We ran B3LYP-D4/C-PCM on the second transition state in the aqueous cleavage of the Hf-O bond of Hf(OH)3-OHf(OH)3 (a cluster model of HfO2) by HF2⁻ (4 further explicit waters, etchant at 1 mol/L, a path on which the metal first binds the new group; at this point: Hf-F forms) and found that its length of the Hf–O bond to the leaving group is 2.204 Å, its imaginary frequency (absolute value) is 100 1/cm, its forming Hf–F bond distance is 2.928 Å and its angle θ between the incipient bond and the bond to the leaving group (LG) is 58 degrees.
We ran HSE06 on r2SCAN geometries on a Ga atom (bonded to 5 O; to 4 O without the defect; 3.74 Å from the defect) at interstitial H (charge -1; as a hydroxyl; nearest metals In at 2.5 Å, In at 2.5 Å, In at 2.6 Å, In at 2.8 Å and Ga at 3.0 Å) in amorphous In-Ga oxide (In:Ga = 1:1) (remark: such values missed their lab check; a learned potential made the glass; metals trap two of the electrons, and in HSE06 such forms are almost never as stable as charge +1; includes a lasting rearrangement of the glass) and found that its ⁷¹Ga QCC (C_Q) is 16.6 MHz.
We ran G0W0@ωB97X-D3(BJ)//ωB97X-D3(BJ) on gaseous MoH2Cl2 (name: dichlorodihydridomolybdenum) (remark: not checked against measurements) and found that its negative of the energy of occupied level 7 relative to vacuum, counted from the highest, degenerate levels grouped is 12.6 eV, its negative of the energy of occupied level 8 relative to vacuum, counted from the highest, degenerate levels grouped is 12.6 eV, its negative of the energy of occupied level 9 relative to vacuum, counted from the highest, degenerate levels grouped is 12.8 eV, its negative of the energy of occupied level 10 relative to vacuum, counted from the highest, degenerate levels grouped is 13.0 eV, its negative of the energy of occupied level 11 relative to vacuum, counted from the highest, degenerate levels grouped is 13.2 eV and its negative of the energy of occupied level 12 relative to vacuum, counted from the highest, degenerate levels grouped is 13.4 eV.
When the (v(Mg) + Na(Mg)) complex in rock salt magnesium monoxide (charge 0, spin 3/2, about Cs symmetry) is calculated with PBEsol on HSE06 geometries, the N↑ − N↓ summed over all Mg atoms is -0.03 electrons, the N↑ − N↓ summed over all Na atoms is 0.00 electrons and the N↑ − N↓ summed over all O atoms is 3.03 electrons.
We ran PBE0-D3(BJ) on r2SCAN+rVV10 geometries on the reaction In-O + HCl → In-Cl + H-O of one molecule with one In-O bond in amorphous InGaZnO4 (at one 2.15 Å bond picked as typical, with the attacked In bonded to 5 O, and the leaving O to 1 Ga, 1 Zn and 2 In at angles of 105°, 106° and 120° to the bond) (remark: the same calculation in r2SCAN+rVV10 missed its lab check on reaction energies; a learned potential made the glass; other bonds change too; the search is unsure in glasses with a metal; the molecule falls apart with no barrier) and found that its ΔE_rxn (vs. free molecule + empty glass, negative = favourable) is 1.06 eV.
When zirconium(III) nitride (ZrN) (Fm-3m, cubic) (in tension along [111], other stresses relaxed) is calculated with r2SCAN meta-GGA, the [1-10] lateral strain at a longitudinal tensile strain of 15% is -3.2 % and the [1-10] lateral strain at a longitudinal tensile strain of 17.5% is -3.5 %.
We ran CCSD(T)//ωB97X-D3(BJ) on the gas-phase silylation ReCl5 + SiH4 → Re(SiH3)Cl4 + HCl (remark: not checked against measurements; strong spin-orbit coupling is left out) and found that its enthalpy change of the reaction at 298 K is 24.9 kJ mol⁻¹.
We ran B3LYP-D4/C-PCM on the aqueous cleavage of the Si-H bond of Si(OSiH3)2(SiH3)-H (a cluster model of silicon's native oxide) by F⁻ with NH4⁺ (3 further explicit waters, etchant at 1 mol/L, its parts already together, associative path) (remark: this method missed its lab check) and found that its G(top) − G(bottom) at 25 °C for the two points that set the ωB97M-V barrier is 82.0 kJ mol⁻¹.
We ran r2SCAN meta-GGA on the oxygen-vacancy–nitrogen complex near the interface of Al2SiO5-capped GaN(0001) (0.8 Å into the amorphous Al2SiO5 from interface 1, the Ga face, (0001), of GaN against Al2SiO5) (remark: one site in one model; shallow levels aren't counted) and found that its preferred charge state in the p-type limit (Fermi level at the GaN VBM) is 2 e and its stable charge q at the GaN conduction-band edge Fermi level position is -1 e.
We ran TASK on r2SCAN geometries on In-site-doped InAs (F-43m) with 5.6×10²⁰ Pb atoms per cm³ (3.12% of that sublattice) (periodic array of neutral dopants, at the undoped r2SCAN+rVV10 lattice, no spin-orbit coupling) (remark: not checked against measurements; its carriers are neither clearly free nor bound) and found that its ΔE_VBM (doped minus undoped, host cores aligned) is -0.009 eV, its unfolded weight at the valence band edge Ev is 100 %, its Pb share of the VB edge is 0.7 % and its difference in valence band edge energy between spin channels (minority minus majority) is 0.021 eV.
When the N_O substitutional defect near the SiO2/GaN interface, polar-face model (0.7 Å into the amorphous SiO2 from interface 1, the Ga face, (0001), of GaN against SiO2, at a site bonded to 2 Ga + 1 Si) is calculated with HISS (remark: one site in one model; the same calculation in HSE06 missed its lab check), the thermodynamic charge-state transition energy (+1/0) from the valence band top of GaN is 1.17 eV and the thermodynamic charge-state transition energy (0/-1) from the valence band top of GaN is 2.47 eV.
When a Ga atom (with a share of the trapped electrons; neighbours O at 1.80, 1.83, 1.85 and 1.88 Å; nearest metal Ga at 2.90 Å; 2.29 Å from the defect) at an O vacancy (charge 0; the missing O was bonded to 4 Ga; nearest metals Ga at 2.0 Å, Ga at 2.1 Å, Ga at 2.3 Å, Ga at 2.3 Å and Ga at 3.1 Å) in amorphous Ga2O3 is calculated with HSE06 ΔSCF on r2SCAN geometries (remark: not checked against measurements; a learned potential made the glass), the EB(Ga 2p) − ⟨EB(Ga 2p, defect-free film)⟩ is 0.20 eV.
We ran optB88-vdW//rev-vdW-DF2 on AlH3(N(CH3)3) adsorbed on Al/Sc-terminated Al3Sc(111) precovered with 2.5 acac per nm² (2.03 nm² cell, acac: acetylacetonate) (remark: the same calculation in rev-vdW-DF2 missed its lab check on clean surfaces; it may split as it lands; an adsorbed state may be short-lived; the clean surface's cell may differ in width) and found that its ΔE_ads relative to the clean surface (positive = weaker adsorption) is 0.54 eV.
We ran HSE06 hybrid DFT on interstitial O near the interface of amorphous HfO2 on amorphous InGa3Zn2O8 (2.5 Å into the amorphous HfO2 from interface 1, bonded to 2 Hf + 1 O at charge +2, bonded to 3 Hf + 1 Zn at charge -2) (remark: one site in one model; a metastable level; includes a wider rearrangement of the stack; the defect moves or rebonds away from this site; this method missed its lab check; includes rebonding) and found that its unrelaxed trap level (-1 → -2, initial-state geometry) above the valence band top of amorphous InGa3Zn2O8 is 3.93 eV, its energy gained by relaxing the defect in charge state -2 from the geometry of charge state -1 is 1.90 eV and its configuration coordinate displacement ΔQ for the -1/-2 transition is 14.6 amu^½ Å.
We ran optB88-vdW//rev-vdW-DF2 on Rh(EtCp)(CO)2 adsorbed on Rh(111) precovered with 7.6 CO per nm² (1.57 nm² cell) (remark: the same calculation in rev-vdW-DF2 missed its lab check on clean surfaces) and found that its adsorbate binding energy (negative = attractive) is -3.06 eV.
When C on O's site next to La on Hf's site in monoclinic HfO2 (P21/c) (charge -2, spin 1/2, on the O site with 4 Hf at a mean 2.20 Å, about C1 symmetry, nucleus: La with 6 O at 2.25 to 2.46 Å and 1 C at 2.37 Å, part of the defect, 2.37 Å from the atom with the most spin) is calculated with DD-PBE0 on HSE06 geometries (remark: the isotropic part lacks core polarization), the ¹³⁹La Fermi contact hyperfine coupling is 324 MHz and the anisotropic ¹³⁹La hyperfine coupling constant b (A∥ = a + 2b) is 72.0 MHz.
We ran DD-r2SCAN on the point defect Mn(Zr) in monoclinic zirconium(IV) oxide (P21/c, monoclinic) (net spin 4 μB at charge +1 and 3 μB at charge 0) (remark: the spin is unsure; such values missed their lab check) and found that its ħω_eff, charge state q = +1, along the +1/0 configuration coordinate is 33 meV, its energy released on relaxing charge state 0 from the equilibrium geometry of charge state +1 to its own is 1.22 eV, its HR factor, q = 0, starting at the q = +1 geometry is 32, its ħω_eff, charge state q = 0, along the +1/0 configuration coordinate is 33 meV and its PL FWHM (0 K, electron capture, initial charge +1) is 0.54 eV.
We ran rev-vdW-DF2 on the reaction AlH3(N(CH3)3)* → AlH2(N(CH3)3)* + H* on Al/Ni-terminated NiAl(110) precovered with 2.4 dmap per nm² (1.64 nm² cell, dmap: 1-dimethylamino-2-propoxide) (remark: this method missed its lab check on clean surfaces' barriers; the layer has a lower arrangement that the search missed; any barrier to entering the layer is left out) and found that its ETS relative to the gas-phase reactant is -1.64 eV.
We ran r2SCAN+rVV10 on AlEt3 adsorbed on Ge(100)-(2×1), with one OH and one H on each dimer, and every OH on the same side of the row (coverage 0.78 per nm², intact) (remark: not checked against measurements; counts from the monomer, though the vapour can be largely dimers; at best metastable, as a reacted form is lower in r2SCAN+rVV10) and found that its electronic adsorption energy ΔE_ads, exothermic negative is -1.67 eV.
When the gas-phase protolysis RuCp2 + HBr → RuCpBr + CpH is calculated with PW6B95-D3(BJ)//ωB97X-D3(BJ) (remark: the same calculation in ωB97M-V missed its lab check on activation energies; the saddle lies below the separated products), the H(TS) − H(separated reactants) at 298 K on the singlet (S = 0) surface is 125.7 kJ mol⁻¹.
When an As vacancy near the heterointerface of Al0.25Ga0.75As grown pseudomorphically on GaAs(001) (7.8 Å into the Al0.25Ga0.75As from interface 2, at a site bonded to 1 Al + 3 Ga, Fermi level at the VBM of GaAs, against grey As) is calculated with HSE06 hybrid DFT (remark: one site in one model; not converged with the cell's size; not checked against measurements), the formation energy of the -2 charge state is 5.61 eV and the formation energy of the -3 charge state is 6.69 eV.
When the reaction B-N-H* + AlCl3 → B-N-AlCl2* + HCl (next cycle's ligand exchange; following N-H* + BCl3 → N-BCl2* + HCl and then N-BCl2* + NH3 → N-BCl(NH2)* + HCl and then N-BCl(NH2)* + NH3 → N-B(NH2)2* + HCl; the grafted B is bonded to one NH of the surface) on β-phase Si3N4(0001) at coverages of 6.0 NH2 nm⁻² and 6.0 NH nm⁻² (1.50 nm² cell) is calculated with RPBE//r2SCAN+rVV10 (remark: not checked against measurements), the ΔE_ads of the pre-reaction complex (negative when bound) is -0.88 eV, the reaction energy with reactants and products at infinite separation is -0.17 eV, the reaction energy from isolated reactants to adsorbed products (before desorption) is -0.39 eV and the desorption energy of the gas-phase product is 0.22 eV.
We ran PBEsol ΔSCF on HSE06+D3(BJ) geometries on a W atom (bonded to 5 S at 2.37 to 2.42 Å; 2.4 Å from the defect's centre; 3.0 Å into the monolayer WS2 from the other interface) at an S vacancy (charge -1; spin moment 1 μB; 1.5 Å into the monolayer WS2 from the interface) in a stack of amorphous HfO2 on single-layer WS2 (remark: atoms' shifts narrowly missed their lab check; one small model of the interface) and found that its initial-state part of the W 4f shift (relative to the mean line inside the monolayer WS2 without the defect) is -0.72 eV and its final-state (screening) part of the W 4f shift (relative to the mean line inside the monolayer WS2 without the defect) is -0.07 eV.
We ran r2SCAN-D4//rev-vdW-DF2 on gaseous MgC4H10O in the saturated vapor over solid Mg4(OiPr)4(Me)4 (molecular crystal, space group P2/c, 2 formula units per primitive cell) (remark: the same calculation in rev-vdW-DF2 missed its lab check on differences between like compounds; melting and decomposition are ignored; this method overstates metal-organics' vapor pressures, on average over tenfold) and found that its mole fraction in the saturated vapor at a total pressure of 1 Torr is 9.5e-17.